Simulation summary

amorphous InGaZnO4 (cooled at 270 K/ps), In atom (with a share of the trapped electrons; neighbours O at 2.14, 2.28, 2.29, 2.37 and 2.50 Å; nearest metal Zn at 2.75 Å; 2.65 Å from the defect) at interstitial H (charge -1; as a hydroxyl; nearest metals Zn at 2.4 Å, Ga at 2.4 Å, Ga at 2.5 Å, In at 2.7 Å and Zn at 2.7 Å) | LAK on r²SCAN geometries (remark: such values missed their lab check, which had only other elements; a learned potential made the glass; the structure isn't a minimum in HSE06; it may ionize in a larger cell; metals trap two of the electrons, and in HSE06 such forms are almost never as stable as charge +1) | QCC C_Q for In-115 -302 MHz | electric-field-gradient (EFG) asymmetry η 0.56